Simulation summary

Ba7 Ca1 Sr4 (C2/m, monoclinic) by DFT-r2SCAN → net moment 0.0 μB per atom
F12 Fr2 Li1 Mn3 (R3̄, rhombohedral) by r2SCAN+U → net moment 0.7 μB per atom
Cr1 Ge1 O5 Y1 (Pbam, orthorhombic) by r2SCAN+U → net moment 0.0 μB per atom
Al5 Co6 W1 (Cmmm, orthorhombic) by DFT-r2SCAN → net moment 0.0 μB per atom
TiNbAuZn (Pmmm) by DFT-r2SCAN → net moment 0.0 μB per atom
Co6 Mn1 Ti5 (Cmmm, orthorhombic) by DFT-r2SCAN → net moment 0.7 μB per atom
Br3 Ce1 (Cmcm, orthorhombic) by r2SCAN+rVV10 → net moment 0.0 μB per atom
Au4 Ba3 Ga2 In2 (P3̄m1, trigonal) by DFT-r2SCAN → net moment 0.0 μB per atom